Relaxed structures from a DFT study of Ge on Ga's site at the perfect screw dislocation in GaAs (F-43m)

They can include metastable forms and reference structures, such as a clean host or a free molecule. Learned potentials proposed many of the starting structures, and made any amorphous part.

The defect in the dipole's cell (As288Ga287Ge, charge +1), relaxed in r2SCAN:
576
Lattice="21.2493 -19.6576 2.0034 20.655 19.6576 -2.0062 0 0 16.0337" pbc="T T T"
Ga 30.108 10.234 -0.973
As 27.776 9.466 -0.754
Ga 13.837 6.889 -0.677
As 13.842 9.343 -0.746
As 25.469 6.18 -0.556
Ga 16.154 10.179 -0.596
Ga 23.123 10.261 -0.566
As 16.153 12.634 -0.56
Ga 25.43 13.558 -0.592
As 18.507 6.127 -0.505
Ga 20.815 6.969 -0.487
As 20.809 9.423 -0.528
As 23.114 12.717 -0.505
Ga 18.462 13.476 -0.471
Ga 18.534 3.676 -0.363
As 18.439 15.929 -0.324
Ga 20.74 16.783 -0.294
Ga 40.732 0.401 0.026
As 20.662 19.232 -0.03
Ga 5.79 0.481 0.112
Ga 30.011 0.569 0.297
As 25.698 -3.667 0.383
Ga 14.123 -2.955 0.381
As 5.688 2.921 0.385
Ga 35.988 3.611 0.429
Ga 28.013 -2.847 0.497
As 33.677 2.737 0.601
Ga 8.004 3.693 0.62
As 11.855 -3.883 0.693
As 8.009 6.16 0.734
As 30.403 -6.947 0.838
Ga 11.813 -6.298 0.772
Ga 31.289 6.953 0.903
As 10.334 9.4 0.983
As 31.29 9.41 0.981
As 9.461 -6.97 1.119
Ga 10.328 6.938 1.063
Ga 32.712 -6.15 1.2
As 28.935 6.249 1.217
Ga 12.665 10.172 1.21
As 32.698 -3.663 1.293
As 12.726 2.784 1.33
Ga 28.99 3.829 1.29
Ga 26.616 10.28 1.293
As 15.015 6.092 1.374
As 17.322 9.38 1.426
As 24.296 9.454 1.423
As 26.617 12.74 1.364
Ga 14.981 13.449 1.43
Ga 7.041 -2.769 1.528
Ga 15.028 3.635 1.52
As 21.987 6.161 1.526
Ga 17.328 6.925 1.476
Ga 24.297 7 1.451
Ga 19.634 10.219 1.477
As 19.624 12.673 1.528
Ga 21.934 13.514 1.524
As 4.74 -3.641 1.586
Ga 35.033 -2.925 1.585
As 26.658 2.916 1.592
As 10.713 -0.569 1.659
As 19.705 2.854 1.68
Ga 22 3.709 1.666
As 21.899 15.966 1.682
As 34.885 -0.481 1.905
Ga 12.946 0.369 1.917
Ge 26.613 0.447 1.892
As 17.504 -0.452 2.023
As 24.339 -0.398 1.972
Ga 2.285 0.437 2.005
Ga 19.793 0.409 1.968
Ga 37.217 0.376 2.006
As 6.958 -0.334 2.096
As 20.009 -16.807 2.292
Ga 22.312 -15.955 2.308
As 22.199 -3.684 2.288
Ga 17.57 -2.904 2.275
Ga 24.511 -2.866 2.33
As 22.285 -13.501 2.445
As 19.925 -6.985 2.442
Ga 22.236 -6.145 2.446
As 15.27 -3.752 2.403
As 37.17 2.815 2.386
Ga 4.535 3.728 2.407
Ga 17.63 -12.742 2.491
Ga 24.596 -12.666 2.518
As 17.622 -10.283 2.542
As 24.592 -10.207 2.548
Ga 19.936 -9.444 2.492
Ga 15.281 -6.206 2.538
As 15.312 -13.582 2.589
As 26.91 -6.911 2.608
As 29.272 -3.635 2.619
Ga 10.612 -2.915 2.612
Ga 26.906 -9.37 2.681
As 9.175 3.011 2.722
Ga 32.494 3.647 2.74
Ga 12.967 -9.478 2.758
As 12.97 -7.028 2.772
Ga 29.241 -6.112 2.788
As 32.481 6.108 2.835
Ga 30.066 0.628 2.884
Ga 30.113 10.248 3.039
Ga 9.076 0.606 3.068
As 11.521 6.108 3.136
As 33.919 -7.033 3.199
Ga 8.29 -6.1 3.188
Ga 11.523 3.64 3.229
As 30.142 3.022 3.261
Ga 13.839 6.918 3.336
Ga 27.782 7.011 3.28
As 13.83 9.38 3.267
As 27.784 9.464 3.27
As 8.315 -3.631 3.362
Ga 31.575 -2.917 3.361
As 25.469 6.182 3.445
Ga 16.15 10.191 3.413
Ga 23.12 10.253 3.443
As 16.143 12.647 3.449
Ga 25.427 13.548 3.409
As 18.5 6.115 3.504
Ga 20.81 6.961 3.521
As 20.806 9.415 3.479
As 23.113 12.708 3.501
Ga 18.454 13.484 3.539
As 36.221 -3.754 3.569
Ga 3.545 -2.835 3.649
As 16.215 2.811 3.584
Ga 18.523 3.661 3.649
Ga 25.468 3.732 3.6
Ga 38.523 -2.905 3.697
As 23.172 2.894 3.691
As 18.425 15.939 3.688
Ga 20.727 16.79 3.72
As 38.454 -0.454 3.948
As 27.928 -0.305 3.871
As 3.387 -0.396 3.992
As 20.968 -0.424 3.989
Ga 16.264 0.373 3.966
Ga 40.749 0.402 4.002
Ga 23.237 0.455 3.986
As 20.636 19.239 3.995
As 13.938 -0.483 4.068
Ga 5.654 0.437 4.076
Ga 33.898 0.374 4.056
As 23.481 -16.773 4.288
Ga 18.829 -15.999 4.328
As 18.738 -3.726 4.292
Ga 21.036 -2.874 4.266
As 31.66 -0.572 4.317
Ga 18.763 -6.18 4.441
As 25.685 -3.647 4.402
Ga 14.078 -2.927 4.388
Ga 27.985 -2.798 4.449
As 5.71 2.905 4.395
As 18.802 -13.543 4.473
As 25.762 -13.476 4.529
Ga 21.115 -12.7 4.457
As 21.105 -10.242 4.499
Ga 23.419 -9.405 4.535
As 16.455 -7.02 4.528
As 23.409 -6.944 4.477
Ga 35.99 3.635 4.455
Ga 14.152 -12.758 4.64
Ga 16.46 -9.475 4.563
Ga 25.726 -6.114 4.568
As 33.683 2.787 4.644
Ga 28.075 -12.659 4.7
As 14.148 -10.308 4.711
As 28.076 -10.205 4.707
As 11.745 -3.663 4.678
Ga 7.997 3.831 4.681
Ga 11.76 -6.147 4.772
As 7.987 6.253 4.758
Ga 30.401 -9.429 4.937
As 30.412 -6.972 4.855
Ga 31.287 6.944 4.906
As 10.338 9.412 4.995
As 31.29 9.402 4.984
As 9.452 -6.947 5.136
Ga 10.332 6.953 5.071
Ga 32.764 -6.302 5.199
As 28.965 6.167 5.241
As 32.806 -3.885 5.281
Ga 12.664 10.182 5.254
Ga 26.604 10.29 5.299
As 12.719 2.735 5.368
Ga 28.962 3.707 5.361
As 15.01 6.074 5.378
As 17.321 9.377 5.43
As 24.293 9.446 5.429
As 26.601 12.74 5.375
Ga 7.061 -2.811 5.501
Ga 15.025 3.61 5.536
As 21.983 6.159 5.533
Ga 17.324 6.918 5.484
Ga 24.294 6.99 5.461
Ga 19.635 10.218 5.483
As 19.629 12.675 5.531
Ga 14.98 13.446 5.453
Ga 21.941 13.519 5.528
As 4.747 -3.657 5.585
Ga 35.077 -2.955 5.592
As 26.644 2.932 5.603
Ga 9.041 0.554 5.674
As 19.705 2.852 5.685
Ga 22.001 3.71 5.678
As 21.912 15.974 5.682
As 35.137 -0.505 5.932
Ga 19.783 0.404 5.943
Ga 26.716 0.498 5.876
As 17.503 -0.46 5.967
As 6.833 -0.391 6.026
As 24.43 -0.385 5.99
Ga 37.381 0.378 6.018
Ga 12.851 0.329 6.132
Ga 2.277 0.437 6.05
As 20.008 -16.809 6.295
Ga 22.311 -15.962 6.31
As 22.205 -3.685 6.306
Ga 17.561 -2.908 6.269
As 15.263 -3.76 6.383
Ga 24.504 -2.831 6.352
As 37.198 2.812 6.388
Ga 4.531 3.727 6.389
As 22.287 -13.506 6.451
Ga 17.633 -12.733 6.503
Ga 24.598 -12.667 6.527
Ga 19.938 -9.44 6.504
As 19.927 -6.983 6.456
Ga 15.278 -6.214 6.533
Ga 22.238 -6.143 6.46
As 15.318 -13.566 6.61
As 17.625 -10.277 6.556
As 24.588 -10.211 6.555
As 26.899 -6.933 6.611
As 29.221 -3.651 6.59
Ga 12.964 -9.48 6.732
Ga 26.906 -9.393 6.683
As 12.961 -7.027 6.719
As 9.17 2.867 6.654
Ga 29.217 -6.116 6.781
Ga 10.611 -3.016 6.825
Ga 32.44 3.649 6.784
As 31.647 -0.588 6.91
As 32.463 6.111 6.85
Ga 30.108 10.236 7.045
As 10.698 -0.591 7.083
As 11.506 6.102 7.14
Ga 8.269 -6.108 7.209
Ga 31.564 -3.014 7.163
Ga 11.478 3.639 7.205
As 33.912 -7.022 7.27
As 30.128 2.877 7.34
Ga 13.837 6.889 7.341
Ga 27.772 7.025 7.253
As 13.842 9.343 7.272
As 27.777 9.469 7.262
As 8.273 -3.651 7.402
Ga 16.154 10.179 7.421
Ga 23.124 10.26 7.449
Ga 25.43 13.558 7.425
As 18.508 6.125 7.512
As 25.465 6.186 7.457
Ga 20.817 6.969 7.531
As 20.809 9.422 7.488
As 16.153 12.634 7.458
As 23.115 12.716 7.51
Ga 18.462 13.476 7.546
As 36.214 -3.758 7.607
As 16.239 2.817 7.6
Ga 25.474 3.736 7.613
Ga 38.514 -2.907 7.722
Ga 3.561 -2.827 7.651
As 23.172 2.891 7.696
Ga 18.535 3.674 7.656
As 18.439 15.929 7.693
Ga 20.74 16.783 7.723
Ga 33.807 0.332 7.857
Ga 23.219 0.444 7.946
As 38.449 -0.46 8.019
As 3.486 -0.383 8.004
As 20.93 -0.42 7.989
As 27.788 -0.388 7.957
Ga 16.429 0.382 7.968
Ga 40.732 0.401 8.043
As 20.661 19.232 7.988
As 14.189 -0.504 8.055
Ga 5.79 0.481 8.129
As 23.474 -16.77 8.3
Ga 18.842 -15.989 8.337
As 18.721 -3.721 8.298
Ga 21.019 -2.869 8.269
Ga 29.994 0.563 8.316
Ga 18.751 -6.177 8.448
As 25.697 -3.66 8.407
Ga 14.123 -2.954 8.398
As 5.688 2.921 8.402
Ga 35.985 3.611 8.447
As 18.81 -13.538 8.481
As 25.764 -13.474 8.54
Ga 21.12 -12.698 8.463
As 21.108 -10.243 8.506
Ga 23.42 -9.407 8.545
As 16.44 -7.014 8.538
As 23.409 -6.95 8.486
Ga 28.008 -2.813 8.491
Ga 16.449 -9.471 8.573
Ga 25.722 -6.116 8.575
As 33.676 2.736 8.618
Ga 8.004 3.694 8.637
Ga 14.136 -12.744 8.653
Ga 28.071 -12.635 8.744
As 14.127 -10.282 8.72
As 28.076 -10.184 8.733
As 11.855 -3.882 8.709
Ga 11.813 -6.297 8.789
As 8.009 6.16 8.751
Ga 30.407 -9.412 8.948
As 30.402 -6.945 8.856
Ga 31.29 6.961 8.921
As 10.333 9.403 9.001
As 31.293 9.416 8.998
As 9.461 -6.968 9.136
Ga 10.327 6.94 9.08
Ga 32.71 -6.147 9.217
As 28.943 6.26 9.234
Ga 12.664 10.173 9.227
As 32.696 -3.66 9.311
As 12.726 2.784 9.347
Ga 28.952 3.841 9.311
Ga 26.616 10.283 9.31
As 15.016 6.092 9.391
As 17.323 9.38 9.443
As 24.296 9.458 9.439
As 26.617 12.742 9.381
Ga 14.98 13.45 9.447
Ga 7.041 -2.768 9.545
Ga 15.028 3.634 9.536
As 21.989 6.16 9.542
Ga 17.329 6.924 9.492
Ga 24.298 7.005 9.467
Ga 19.635 10.219 9.493
As 19.625 12.673 9.544
Ga 21.935 13.513 9.54
As 4.74 -3.641 9.602
Ga 35.031 -2.925 9.601
As 26.664 2.912 9.598
As 10.714 -0.568 9.676
As 19.707 2.853 9.697
Ga 22.005 3.706 9.682
As 21.9 15.965 9.699
As 34.887 -0.481 9.922
Ga 12.948 0.369 9.934
Ga 26.601 0.446 9.909
As 17.502 -0.453 10.039
As 24.339 -0.398 9.995
Ga 2.284 0.437 10.022
Ga 19.79 0.407 9.984
Ga 37.217 0.375 10.023
As 6.958 -0.334 10.112
As 20.009 -16.807 10.309
Ga 22.312 -15.955 10.325
As 22.193 -3.694 10.304
Ga 17.569 -2.904 10.291
Ga 24.49 -2.839 10.342
As 15.27 -3.752 10.42
As 37.17 2.815 10.403
Ga 4.535 3.728 10.424
As 22.285 -13.5 10.461
Ga 17.628 -12.744 10.508
Ga 24.596 -12.665 10.535
Ga 19.933 -9.447 10.509
As 19.921 -6.99 10.459
Ga 22.229 -6.148 10.463
As 15.311 -13.583 10.606
As 17.62 -10.286 10.559
As 24.592 -10.206 10.565
As 26.909 -6.907 10.623
Ga 15.281 -6.205 10.555
As 29.265 -3.626 10.628
Ga 10.613 -2.914 10.629
Ga 26.905 -9.365 10.697
As 9.175 3.012 10.739
Ga 12.969 -9.474 10.775
As 12.971 -7.026 10.79
Ga 29.238 -6.099 10.802
Ga 32.482 3.642 10.756
As 32.479 6.105 10.85
Ga 30.027 0.612 10.924
Ga 9.077 0.607 11.084
Ga 30.114 10.252 11.055
As 33.917 -7.032 11.216
Ga 8.29 -6.099 11.205
Ga 11.523 3.641 11.246
As 11.522 6.109 11.152
As 30.131 3.014 11.266
Ga 27.781 7.017 11.292
As 13.83 9.38 11.284
As 27.784 9.469 11.287
As 8.316 -3.629 11.379
Ga 31.564 -2.913 11.377
Ga 13.839 6.918 11.352
Ga 16.15 10.191 11.429
Ga 25.427 13.549 11.426
As 18.502 6.115 11.52
As 25.466 6.195 11.465
Ga 20.811 6.962 11.535
As 20.807 9.416 11.496
Ga 23.121 10.253 11.46
As 16.143 12.647 11.465
As 23.114 12.708 11.518
As 36.219 -3.753 11.587
As 16.216 2.811 11.601
Ga 25.479 3.745 11.574
Ga 18.455 13.484 11.555
Ga 38.521 -2.905 11.715
Ga 3.545 -2.835 11.666
As 23.181 2.893 11.702
Ga 18.523 3.66 11.664
As 18.425 15.939 11.705
Ga 20.728 16.79 11.736
As 27.908 -0.336 11.896
As 38.453 -0.454 11.965
As 3.387 -0.396 12.008
As 20.957 -0.424 12.011
Ga 16.265 0.373 11.984
Ga 23.227 0.446 11.971
Ga 40.748 0.401 12.019
As 20.636 19.238 12.012
As 13.939 -0.482 12.086
Ga 5.654 0.437 12.093
Ga 33.899 0.371 12.073
As 23.481 -16.772 12.305
Ga 18.829 -15.999 12.345
As 18.736 -3.727 12.31
Ga 21.033 -2.873 12.278
As 31.663 -0.566 12.329
As 25.688 -3.643 12.406
Ga 14.079 -2.926 12.406
As 5.71 2.905 12.412
As 18.802 -13.543 12.49
As 25.762 -13.475 12.546
Ga 21.115 -12.7 12.474
As 21.105 -10.243 12.515
As 16.453 -7.022 12.545
As 23.409 -6.945 12.491
Ga 18.761 -6.181 12.457
Ga 27.986 -2.772 12.461
Ga 35.99 3.636 12.471
Ga 16.459 -9.476 12.58
Ga 23.419 -9.404 12.552
Ga 25.722 -6.105 12.581
Ga 14.15 -12.76 12.657
Ga 28.075 -12.657 12.717
As 14.147 -10.309 12.728
As 28.075 -10.203 12.723
As 11.746 -3.662 12.695
As 33.684 2.786 12.656
Ga 7.997 3.831 12.698
Ga 11.761 -6.146 12.79
As 7.987 6.253 12.774
As 30.408 -6.963 12.871
Ga 31.288 6.943 12.919
Ga 30.399 -9.422 12.954
As 10.337 9.413 13.01
As 31.29 9.402 13
Ga 10.332 6.954 13.087
As 9.453 -6.944 13.153
Ga 32.762 -6.299 13.216
As 32.803 -3.883 13.295
As 28.964 6.168 13.253
Ga 12.664 10.183 13.27
Ga 26.604 10.291 13.316
As 12.719 2.734 13.385
Ga 28.961 3.707 13.36
As 15.01 6.074 13.395
As 17.321 9.377 13.446
As 26.601 12.741 13.393
Ga 7.062 -2.811 13.518
As 21.982 6.163 13.55
Ga 17.324 6.919 13.499
Ga 24.294 6.993 13.477
As 24.293 9.448 13.451
Ga 19.635 10.218 13.499
As 19.629 12.674 13.547
Ga 14.981 13.446 13.47
Ga 21.942 13.518 13.545
As 4.747 -3.657 13.602
Ga 35.074 -2.956 13.609
As 26.642 2.936 13.596
Ga 15.025 3.61 13.552
Ga 9.041 0.554 13.69
As 19.706 2.853 13.701
Ga 22.001 3.713 13.675
As 21.912 15.974 13.699
Ga 26.711 0.504 13.851
As 17.502 -0.46 13.989
As 35.136 -0.505 13.951
As 6.833 -0.391 14.043
As 24.43 -0.387 13.99
Ga 19.781 0.405 13.961
Ga 37.381 0.377 14.037
Ga 12.851 0.329 14.149
Ga 2.277 0.437 14.067
As 20.008 -16.809 14.312
Ga 22.311 -15.962 14.327
As 22.207 -3.685 14.319
Ga 17.561 -2.908 14.286
As 15.263 -3.76 14.401
Ga 24.507 -2.832 14.353
As 37.198 2.812 14.404
Ga 4.531 3.726 14.406
As 22.287 -13.506 14.468
Ga 17.633 -12.733 14.519
Ga 24.598 -12.667 14.544
Ga 19.938 -9.439 14.52
As 19.927 -6.982 14.472
Ga 22.238 -6.143 14.473
As 15.318 -13.566 14.627
As 17.625 -10.277 14.573
As 24.588 -10.211 14.572
As 26.898 -6.932 14.623
Ga 15.279 -6.214 14.55
As 29.219 -3.643 14.608
Ga 12.964 -9.481 14.748
Ga 26.907 -9.392 14.699
As 12.961 -7.027 14.736
As 9.17 2.867 14.671
Ga 29.215 -6.111 14.801
Ga 10.611 -3.016 14.842
Ga 32.449 3.647 14.793
As 31.646 -0.597 14.918
As 32.462 6.108 14.864
As 10.698 -0.591 15.1
Ga 8.269 -6.107 15.226
Ga 31.563 -3.022 15.181
Ga 11.478 3.639 15.221
As 11.507 6.101 15.155
As 33.912 -7.022 15.286
As 30.131 2.872 15.341
Ga 27.775 7.022 15.265
As 8.273 -3.651 15.419
As 36.214 -3.759 15.623
As 16.239 2.817 15.617
Ga 25.464 3.726 15.594
Ga 38.514 -2.908 15.738
Ga 3.561 -2.827 15.667
As 23.164 2.901 15.707
Ga 33.806 0.332 15.874
Ga 23.222 0.459 15.924
As 38.449 -0.461 16.037
As 3.486 -0.383 16.021
As 20.939 -0.419 16.011
As 27.785 -0.401 15.979
Ga 16.427 0.382 15.987
As 14.188 -0.505 16.073
As 23.474 -16.77 16.317
As 18.724 -3.719 16.316
Ga 21.024 -2.869 16.281
Ga 18.842 -15.989 16.354
As 18.81 -13.537 16.497
Ga 21.12 -12.698 16.48
As 21.108 -10.243 16.523
As 23.409 -6.951 16.502
Ga 18.753 -6.176 16.465
As 25.764 -13.475 16.557
Ga 16.45 -9.471 16.59
Ga 23.421 -9.408 16.562
As 16.442 -7.014 16.555
Ga 25.724 -6.126 16.59
Ga 14.136 -12.745 16.669
As 14.127 -10.283 16.737
As 28.076 -10.185 16.749
Ga 28.071 -12.636 16.761
Ga 30.408 -9.415 16.965
